DFT results

Hf2NbGa (P4/mmm), (110) surface, 12.1 Å film
functional: r²SCAN
mean distance to the nearest neighbour: 2.874 Å
distance between the film's outermost nuclei: 10.03 Å
shortest distance between two atoms: 2.833 Å

Ru2Rh3CoAl6 (Fmmm), Fe substituting for Al (next to 4 Rh and 4 Ru), 1 in 12
functional: r²SCAN
lattice constant a: 5.917 Å
lattice constant b: 5.917 Å
lattice constant c: 17.70 Å
mean distance from the doped site to its 8 nearest neighbours: 2.573 Å
change in volume per atom: 0.043 %

HgZn2SSe2 (#44)
functional: r²SCAN
volume: 23.7 Å³/atom

delafossite YCuO2 (R-3m), Sn substituting for Y, 1 in 7
functional: PBEsol
net spin moment of the cell: 0.999 μB
largest spin moment on one atom: 0.283 μB

Bi2Sb4Se3Te6 (#8), 2D sheet, number of layers: 1
functional: r²SCAN+D3(BJ)-ATM
mean electron mass: 0.11 m_e

Ba2SrCaS4 (#65)
functional: HSE06
calculated band gap: 3.22 eV

SrPtAuIn (#160), Zn at the In position, on 1 of 8 sublattice sites
functional: r²SCAN
remark: doubtful: the average over energy may be far from the value at the Fermi level itself, and can even change the other way
density of states within about 0.4 eV of the Fermi level: 0.377 states/eV per atom

(100)-oriented Sr2RuCuO6 surface (#87), slab thickness = 7.9 Å
functional: PBEsol
net moment: 0.15 μB/atom

(100)-oriented Ti2TaW2Mo4 surface (#12), slab thickness = 6.4 Å
functional: rVV10
work function: 4.48 eV

(001)-oriented TiW2 surface (#139), slab thickness = 4.7 Å
functional: WC
remark: doubtful: it includes the strain energy of another functional's geometry
surface energy: 4.12 J/m2

MgHg4Zn3S8 (P3m1), neutral Hg vacancy (site 4 of 4), 48-atom cell
functional: r²SCAN
mean outward shift of the defect site's first shell of neighbours: -0.214 Å
largest shift of a host atom: 0.274 Å

Li3BaTa4O12 (#204)
functional: MS1
remark: doubtful: the average over energy may be far from the value at the Fermi level itself, and can even change the other way
density of states within about 0.4 eV of the Fermi level: 0.137 states/eV per atom